Computed values

[r²SCAN] ScPd8Te2 [Immm]: unscreened Drude ħω_p = 3.14 eV, lowest of the three principal unscreened plasma energies = 2.68 eV, lowest plasmon frequency = 11.27 eV, absorptance averaged over the solar spectrum in the opaque limit = 45 %, visible transmittance T_vis at a film thickness of 10 nm = 24 %, spectral extent of optical hyperbolicity = 0.00 eV
[r²SCAN] Ca₂Tl₂N [P-3m1, #164]: mean ε2 over 800–2500 nm (interband only, no Drude term) = 16
[r²SCAN] Mg₃Ga₂Al₃ [P6₃/mmc, #194]: minimum Al–Al interatomic distance = 2.61 Å, minimum Mg–Ga interatomic distance = 2.64 Å
[r2SCAN+U] brownmillerite-type La₂Co₂O₅: electron DOS mass m_de = 0.92 m₀, effective density of states for electrons at room temperature = 2.2e+19 per cm³, energy of the next same-spin conduction band above the lowest conduction band = 0.07 eV, m_h* = 4.9 m₀, m*_DOS,h = 6.7 m₀, VB effective density of states at room temperature = 4.4e+20 per cm³
[r²SCAN] Y₃Mg₂Ir₃Zn [Amm2, #38]: interband ε_2 at 0.5 eV = 36, interband ε_2 at 0.75 eV = 40, interband ε_2 at 1 eV = 36, interband ε_2 at 1.25 eV = 38, interband ε_2 at 1.5 eV = 34, interband ε_2 at 2 eV = 23
[r²SCAN] Sc₃TiPt₄ [I4/mmm, #139]: spectral extent of optical hyperbolicity = 0.00 eV, mean ε2 over 800–2500 nm (interband only, no Drude term) = 27
[r2SCAN+U+rVV10] Rb₂CrBr₂Cl₂ [Cmce, #64]: magnetic polarization J = 0.22 T
[r²SCAN] V₄FeRh [P4/mmm, #123]: mean ε2 over 800–2500 nm (interband only, no Drude term) = 61
[r2SCAN+rVV10] Ba₈PN₂ [C2/m, #12] (remark: metallic, and in good metals electrons carry most of the heat): bulk-to-shear modulus ratio = 2.64, longitudinal acoustic velocity = 1.84 km s⁻¹, transverse acoustic velocity = 0.92 km s⁻¹, mean acoustic wave velocity = 1.03 km s⁻¹, Debye temperature = 82 K, minimum lattice thermal conductivity = 0.15 W/(m K)
[r2SCAN+rVV10] CsBeP [C2/m]: electron effective mass m_e* along the b direction = 0.45 m₀, CB effective mass m_e* at 14° from the a* direction = 0.74 m₀, m_e* (14° from [001]) = 2.7 m₀
[r2SCAN+rVV10] Ba₆Sb₂AsN [P2₁/c, #14]: occupation n_4s per As atom = 1.8, band center ε_4s − E_VBM of occupied As states = -8.71 eV, occupation n_4p per As atom = 4.9, band center ε_4p − E_VBM of occupied As states = -0.80 eV, occupation n_2p per N atom = 4.8, band center ε_2p − E_VBM of occupied N states = -0.90 eV
[r²SCAN] Sr₂Ni₂In [C2/c, #15]: formation enthalpy = -0.17 eV per atom
[r²SCAN] SrPd3As [P4/nmm]: stiffness coefficient c11 = 132 GPa, stiffness coefficient c12 = 59.6 GPa, stiffness coefficient c13 = 95.0 GPa, stiffness coefficient c33 = 163 GPa, stiffness coefficient c44 = 42.5 GPa, stiffness coefficient c66 = 44.7 GPa
[r2SCAN+U] Na₂CuNiF₆ [P2₁/c, #14]: mean atoms-in-molecules (AIM) basin volume for Na = 8.0 Å^3, mean atoms-in-molecules (AIM) basin volume for Cu = 8.8 Å^3, mean atoms-in-molecules (AIM) basin volume for Ni = 8.7 Å^3, mean atoms-in-molecules (AIM) basin volume for F = 13.5 Å^3
[r²SCAN] MgPt₆Bi [P4/mmm, #123]: minimum Mg–Pt interatomic distance = 2.77 Å, minimum Pt–Pt interatomic distance = 2.77 Å, minimum Pt–Bi interatomic distance = 2.84 Å
[r2SCAN+U+rVV10 shifted to the HSE06 gap] Cs₂TlVI₆ [C2/m, #12]: principal refractive index at 589 nm (axis close to the bc-plane normal) = 2.21, refractive index n for 589 nm light polarised at 5° to the c axis = 2.36, index of refraction along b at a wavelength of 589 nm = 2.36